Crystal  Space group  Method  Hole mass within layers [m_e]  Hole density of states mass [m_e]  Effective density of valence states at 300 K [per cm³]  Distance to the next valence band of its spin [eV]  Distance to the valence top of the other spin [eV]
GdScBr6  C2  r²SCAN+rVV10  4.1  1.8  5.9e+19  0.09  0.09
Mn<sub>3</sub>(SeO<sub>3</sub>)<sub>4</sub>  No. 2  r²SCAN+U+rVV10  7.4  4.5  2.4e+20  0.11  1.18
C<sub>16</sub>H<sub>20</sub>Mo<sub>6</sub>N<sub>6</sub>NiO<sub>22</sub>  No. 2  r²SCAN+rVV10  44  6.7  4.3e+20  0.09  0.06
Sc<sub>2</sub>OBr<sub>2</sub>  No. 12  r²SCAN+rVV10  1.7  3.2  1.4e+20  0.60  0.32
C<sub>8</sub>H<sub>7</sub>Co<sub>2</sub>O<sub>6</sub>P  No. 9  r²SCAN+rVV10  5.6  6.8  4.5e+20  0.01  0.08
RbPuI4  C2/m  r²SCAN+rVV10  16  8.9  6.7e+20  0.00  0.72
MnVCl<sub>6</sub>  No. 1  r²SCAN+U+rVV10  7.0  6.0  3.7e+20  0.09  1.04
C<sub>7</sub>H<sub>7</sub>CuNO<sub>6</sub>  No. 15  r²SCAN+rVV10  9.3  9.8  7.7e+20  0.00  0.27
PuOCl<sub>2</sub>  No. 71  r²SCAN+rVV10  1.6  2.8  1.2e+20  0.00  1.43
VHCl4  C2/c  r²SCAN+U+rVV10  2.5  4.5  2.4e+20  0.00  0.98
Cr<sub>2</sub>O<sub>2</sub>BrF  No. 25  r²SCAN+U+rVV10  0.94  2.2  8.3e+19  0.51  0.42
C<sub>2</sub>H<sub>7</sub>GdO<sub>8</sub>S  No. 2  r²SCAN+rVV10  21  15  1.4e+21  0.00  0.03
Pu2OSeBr2  Pmc21  r²SCAN+rVV10  9.1  9.8  7.7e+20  0.00  1.75
VTeI  No. 11  r²SCAN+rVV10  1.7  1.1  3e+19  0.33  0.24
Ni(NO<sub>3</sub>)<sub>2</sub>·2H<sub>2</sub>O  No. 14  r²SCAN+U+rVV10  2.5  1.9  6.6e+19  0.19  0.60
C<sub>4</sub>H<sub>5</sub>GdN<sub>2</sub>O<sub>7</sub>S  No. 14  r²SCAN+rVV10  1.8  3.3  1.5e+20  0.00  0.01